{"formula": "TiAs", "sg": "P-6m2, #187", "case": "-1% biaxial strain parallel to (0001)", "xc": "WC", "magnetic moment per atom [μB per atom]": 0.37}
{"formula": "BiInRb₂I₆", "sg": "R3, #146", "xc": "optB88-vdW", "volume [Å³/atom]": 48.9}
{"formula": "3C-SiC", "sg": "F-43m", "case": "+1.5% biaxial strain in the (110) plane", "xc": "PBEsol+D3", "total energy per atom referenced to zero strain [meV atom⁻¹]": 8.125, "average in-plane stress (σxx + σyy)/2 (tensile > 0) [GPa]": 8.098}
{"formula": "Ga₅As₄Sb", "sg": "R3m, #160", "case": "at 3 GPa", "xc": "r²SCAN", "relative volume variation [%]": -4.001}